DFT results

With r²SCAN+SOC, we obtain for CB electrons in monoclinic Al2 Ge1 O6 Sr1 in C2/c a Seebeck coefficient S at T = 600 K and doping concentration 1e+18 cm⁻³ of -480 μV/K, a Seebeck coefficient S at T = 600 K and doping concentration 1e+19 cm⁻³ of -284 μV/K and a Seebeck coefficient S at T = 600 K and doping concentration 1e+20 cm⁻³ of -114 μV/K.
Calculations on orthorhombic Ga1 Mn1 Se3 in Pnma (at 300 K) with r2SCAN yield an upper cut-off frequency enclosing 50% of the integrated spectral thermal conductivity κ(ω) for 100 nm grains of 51 cm^-1 and an upper cut-off frequency enclosing 90% of the integrated spectral thermal conductivity κ(ω) for 100 nm grains of 99 cm^-1.
Calculations on spinel ZnCr2Se4 with r2SCAN yield a first moment of the normalized zinc partial phonon density of states of 143 cm^-1, a first moment of the normalized chromium partial phonon density of states of 229 cm^-1 and a first moment of the normalized selenium partial phonon density of states of 163 cm^-1.
Calculations on In2Se3 in I41md with r²SCAN and r²SCAN+rVV10 yield a highest LO frequency of the IR-active modes of 255 cm^-1.
Calculations on p-type carriers in rhombohedral Ag1 Ge1 Li2 in R-3m with HSE06+SOC yield a Seebeck coefficient S at T = 600 K and doping concentration 1e+18 cm⁻³ of 6 μV/K, a Seebeck coefficient S at T = 600 K and doping concentration 1e+19 cm⁻³ of 6 μV/K, a Seebeck coefficient S at T = 600 K and doping concentration 1e+20 cm⁻³ of 6 μV/K and a Seebeck coefficient S at T = 600 K and doping concentration 1e+21 cm⁻³ of 5 μV/K.
With r²SCAN+SOC, we obtain for tetragonal As4 Be1 Ge2 Zn1 in I-42m (remark: The undoped crystal's own electrons and holes change the coefficient by 10 μV/K or more up to 10¹⁹ per cm³ at 300 K, up to 10²⁰ at 600 K and up to 10²⁰ at 900 K, and the second set's often at heavier doping and lower temperature too. Those values, of which some even have their sign reversed, hang on the gap, and on giving electrons and holes the same relaxation time. r2SCAN can close a real gap. HSE06 gives these bands a gap of 0.37 eV) a σaa/τ at zero doping and T = 300 K of 0.70 ×10¹⁸ per Ω m s, a σaa/τ at zero doping and T = 600 K of 2.4 ×10¹⁸ per Ω m s, a σaa/τ at zero doping and T = 900 K of 5.2 ×10¹⁸ per Ω m s, a ratio of c-axis electrical conductivity to relaxation time at 300 K without doping of 0.56 ×10¹⁸ per Ω m s, a ratio of c-axis electrical conductivity to relaxation time at 600 K without doping of 2.0 ×10¹⁸ per Ω m s and a ratio of c-axis electrical conductivity to relaxation time at 900 K without doping of 4.3 ×10¹⁸ per Ω m s.
Calculations on trigonal Cu1 S2 Y1 in P3m1 with r2SCAN yield a phonon free energy at 50 K of 35 meV/atom, a phonon free energy at 100 K of 31 meV/atom, a phonon free energy at 200 K of 14 meV/atom, a phonon free energy at 298 K of -14 meV/atom, a phonon free energy at 600 K of -141 meV/atom and a phonon free energy at 1000 K of -369 meV/atom.
With r2SCAN, we obtain for trigonal Ag1 Pd2 S3 in P-3m1 (at 300 K) a κL ∥ a (within one 100 nm grain) of 1.8 W/(m K), a b-axis lattice thermal conductivity of a single 100 nm grain of 1.8 W/(m K) and an intragranular κ_lat along the c axis (grain size 100 nm) of 0.63 W/(m K).
With r2SCAN, we obtain for tetragonal Ba2 Cu1 O7 Si2 in P-421m a first moment of the normalized barium partial phonon density of states of 101 cm^-1, a first moment of the normalized copper partial phonon density of states of 182 cm^-1, a first moment of the normalized silicon partial phonon density of states of 580 cm^-1 and a first moment of the normalized oxygen partial phonon density of states of 459 cm^-1.
With r²SCAN+U, we obtain for the O(1s) photoemission peak of perovskite scandium chromite a BE relative to the VBM of 528.87 eV.
With r2SCAN, we obtain for trigonal Hf1 O6 Sb1 Y1 in P-31c a u_rms of O along c at 298 K of 0.081 Å and an O RMS displacement ⊥ c at 298 K of 0.076 Å.
Calculations on KGaP4O12 in C2/m with r2SCAN yield a highest LO frequency of the IR-active modes of 1333 cm^-1.